DFT results

transition-state theory on optB88-vdW//r2SCAN+rVV10 gives the reaction [C5H7O2]* + Mo(C6H6)2 → [C5H7O2]Mo(C6H6)* + C6H6 at a full inhibitor layer of acetylacetone (enol) (bound by Hacac → C5H7O2* + ½ H2; 3.4 per nm²), less one molecule per cell, on bare TiN(100) (1.78 nm² cell, gas at 10 Pa) (remark: not checked against measurements; the top may be a constrained point on the way into the layer; with estimated vibrations) a log10 of the reverse rate constant in s⁻¹ (250 °C) of 7.7.

transition-state theory on rev-vdW-DF2//r2SCAN+rVV10 predicts that the reaction RuO4 → RuO4* (between the inhibitors) at a full inhibitor layer of thiophene (bound by thiophene → C4H3S* + ½ H2; 4.7 per nm²) on bare Cu(111) slab (1.48 nm² supercell, gas pressure 10 Pa) (remark: not checked against measurements; from a constrained structure, not a true saddle; the inhibitors move aside, over an unknown barrier; the top may be a constrained point on the way into the layer; with estimated vibrations) has a log10 of the reverse rate constant in s⁻¹ (250 °C) of 1.8 and a log10 of the reaction probability per collision (250 °C) of -3.7.

transition-state theory on r2SCAN+rVV10 gives the reaction CoCp2 → C10H9Co* + H* (by C-H scission; CoCp2 = bis(cyclopentadienyl)cobalt) on bare W(110) slab (1.13 nm² supercell, gas pressure 10 Pa) (remark: this method missed its lab check on sticking probabilities) a log10 of the reverse rate constant in s⁻¹ (250 °C) of 2.5.